RPBE ΔSCF on r²SCAN+rVV10 geometries predicts that a surface Ru atom (bonded to 6 Al and 4 Ru, and to O of the adsorbate; 0.1 Å above the adsorbate-free surface's top heavy atom; one of 2 alike) beside reacted N2O (split into N2 (on Ru) and O (on Al and Ru)) on pristine RuAl(110) (coverage 1.00 × 10¹⁴ cm⁻²) (remark: its lab check passed, but had no case like this; its calibration, in a metal, may not carry over; other products may be lower) has a Ru 3d5/2 BE (vs. E_F, one-point calibration to experiment) of 279.07 eV.
r²SCAN ΔSCF on r²SCAN+rVV10 geometries gives a surface Ru atom (bonded to H and 9 Ru, and to C of the adsorbate; 0.1 Å above the adsorbate-free surface's top heavy atom) beside reacted MeCHO (split into C2H3O (on Ru) and H (on Ru)) on clean (0001) surface of ruthenium (coverage 0.99 × 10¹⁴ cm⁻²) (remark: other products may be lower) a Ru 3d5/2 BE (vs. E_F, one-point calibration to experiment) of 279.79 eV, a ΔBE(Ru 3d5/2) vs. the substrate peak of -0.20 eV, an initial-state contribution to the Ru 3d5/2 core-level shift relative to the substrate peak of -0.25 eV and a final-state term of ΔE_B(Ru 3d5/2) relative to the substrate peak of 0.05 eV.